When Ga_{Si}-Pt_{Si} in Si-I (charge 0, spin 1/2, about Cs symmetry, nucleus: Si with 4 Si at 2.35 to 2.36 Å, 3.95 Å from the atom with the most spin, mean of 2 alike) is calculated with PBEsol on HSE06 geometries, the Voronoi atomic spin population ρ is 0.034 electrons.
When Lu_{Hf}-Ta_{Hf} in m-HfO2 (charge -1, spin 1/2, about C1 symmetry, nucleus: Hf with 7 O at 2.01 to 2.27 Å, 3.39 Å from the atom with the most spin) is calculated with DD-PBE0 on HSE06 geometries, the Voronoi atomic spin population ρ is 0.010 electrons.
When N_{P}-Vac_{P} in cubic InP (F-43m, no. 216) (charge 0, spin 1/2, about C1 symmetry, nucleus: In with 4 P at 2.56 to 2.57 Å, 4.27 Å from the atom with the most spin) is calculated with r2SCAN on HSE06 geometries (remark: this charge is never the stable one), the Voronoi atomic spin population ρ is 0.013 electrons.
When B_{Si}-P_{Si} in HfSiO4 (I41/amd, no. 141) (charge -1, spin 1/2, about C1 symmetry, nucleus: Hf with 8 O at 2.11 to 2.27 Å, 3.48 Å from the atom with the most spin) is calculated with DD-PBE0 on HSE06 geometries (remark: this charge is never the stable one), the Voronoi atomic spin population ρ is 0.006 electrons.
When B_{C}-Mg_{Si} in 4H-SiC (4H polytype, charge -2, spin 1/2, on the quasi-cubic site of C and the quasi-cubic site of Si, about C3v symmetry, nucleus: Si with 1 B at 1.89 Å and 3 C at 1.89 to 1.92 Å, 1.89 Å from the atom with the most spin, mean of 3 alike) is calculated with r2SCAN on HSE06 geometries, the Voronoi atomic spin population ρ is 0.015 electrons.
We ran r2SCAN on HSE06 geometries on the point defect Nb_{C} in diamond (C) (charge -1, spin 1, about Td symmetry, nucleus: C with 3 C at 1.49 Å and 1 Nb at 1.90 Å, 1.9 Å from the atom with the most spin, mean of 4 alike) and found that its Voronoi atomic spin population ρ is 0.050 electrons.
When N_{O}-N_{O} in tetragonal GeO2 (charge +1, spin 1/2, about C1 symmetry, nucleus: Ge with 5 O at 1.87 to 1.89 Å and 1 N at 2.08 Å, 3.11 Å from the atom with the most spin) is calculated with DD-PBE0 on HSE06 geometries (remark: this charge is never the stable one), the Voronoi atomic spin population ρ is 0.024 electrons.
When Y on Zr's site next to interstitial H in HfZrO4 (Pc) (polar orthorhombic phase, Hf and Zr in alternate (001) planes, charge -1, spin 1/2, about C1 symmetry, nucleus: Hf with 7 O at 2.04 to 2.28 Å and 1 H at 2.40 Å, 3.38 Å from the atom with the most spin) is calculated with PBEsol on HSE06 geometries (remark: this charge is never the stable one), the Voronoi atomic spin population ρ is 0.036 electrons.
When Mg_{Ga}-Vac_{P} in zinc blende GaP (F-43m, no. 216) (charge +1, spin 1/2, about C3v symmetry, nucleus: Ga with 4 P at 2.36 to 2.39 Å, 3.67 Å from the atom with the most spin, mean of 3 alike) is calculated with HSE06 (remark: this charge is never the stable one), the Voronoi atomic spin population ρ is 0.005 electrons, the s-orbital spin population in the atom's PAW sphere is 0.001 electrons, the site-projected net spin of p character (PAW sphere) is 0.003 electrons and the N_d↑ − N_d↓ in the atom's PAW sphere is 0.002 electrons.
We ran HSE06 on Al_{Y}-Hf_{Y} in cubic Y2O3 (Ia-3, no. 206) (charge 0, spin 1/2, on the Y site with 6 O at a mean 2.28 Å and the Y site with 6 O at a mean 2.28 Å, about C1 symmetry, nucleus: Hf with 6 O at 2.00 to 2.20 Å, part of the defect, 5.19 Å from the atom with the most spin) and found that its Voronoi atomic spin population ρ is 0.004 electrons and its N_d↑ − N_d↓ in the atom's PAW sphere is 0.003 electrons.
We ran HSE06 on F on O's site next to Si on La's site in hexagonal La2O3 (P-3m1) (charge +1, spin 1/2, on the O site with 6 La at a mean 2.73 Å, about C1 symmetry, nucleus: La with 7 O at 2.33 to 2.77 Å, 6.69 Å from the atom with the most spin) (remark: this charge is never the stable one; the cell is far too small for this state) and found that its Voronoi atomic spin population ρ is 0.005 electrons, its N_d↑ − N_d↓ in the atom's PAW sphere is 0.003 electrons and its f component of the site's PAW-sphere spin magnetisation is 0.002 electrons.
We ran DD-PBE0 on HSE06 geometries on Ir on Zr's site in monoclinic ZrO2 (P21/c) (charge +1, spin 1, about C1 symmetry, nucleus: Zr with 7 O at 2.04 to 2.39 Å, 3.37 Å from the atom with the most spin) (remark: the ground state is unsure) and found that its Voronoi atomic spin population ρ is 0.003 electrons.
When the point defect Au_{Ge} in alpha-Ge (at the measured lattice, charge 0, spin 1/2, about Cs symmetry, nucleus: Ge with 4 Ge at 2.45 Å, 4.0 Å from the atom with the most spin, mean of 2 alike) is calculated with DD-PBE0 on HSE06 geometries (remark: sensitive to the k-mesh), the Voronoi atomic spin population ρ is 0.032 electrons.
We ran DD-PBE0 on HSE06 geometries on S_{O}-Sn_{Si} in low quartz (SiO2) (charge -1, spin 1/2, about C1 symmetry, nucleus: Sn with 3 O at 1.98 to 2.01 Å and 1 S at 2.49 Å, part of the defect and with the most spin) and found that its Voronoi atomic spin population ρ is 0.412 electrons.
When Al_{Si}-Si_{N} in β-Si3N4 (P63/m, no. 176) (charge +1, spin 1/2, on the N site with 3 Si at a mean 1.73 Å, about C1 symmetry, nucleus: Si with 1 N at 1.92 Å, 2 Si at 2.21 Å and 1 Al at 2.49 Å, part of the defect and with the most spin) is calculated with r2SCAN on HSE06 geometries (remark: this charge is never the stable one), the Voronoi atomic spin population ρ is 0.474 electrons.
When the point defect Ag_{Sn} in rutile SnO2 (charge 0, spin 1/2, about C2h symmetry, nucleus: Sn with 6 O at 2.02 to 2.07 Å, 3.74 Å from the atom with the most spin, mean of 2 alike) is calculated with r2SCAN on HSE06 geometries, the Voronoi atomic spin population ρ is 0.001 electrons.
We ran PBEsol on HSE06 geometries on N_{i}-N_{i} in wurtzite AlN (P63mc, no. 186) (charge -1, spin 1/2, about C1 symmetry, nucleus: Al with 5 N at 1.90 to 2.00 Å, 1.91 Å from the atom with the most spin) and found that its Voronoi atomic spin population ρ is 0.009 electrons.
When La_{Al}-Y_{Al} in α-Al2O3 (R-3c, no. 167) (charge +2, spin 1, about C1 symmetry, nucleus: La with 10 O at 2.14 to 2.97 Å, part of the defect, 4.21 Å from the atom with the most spin) is calculated with PBEsol on HSE06 geometries, the Voronoi atomic spin population ρ is 0.064 electrons.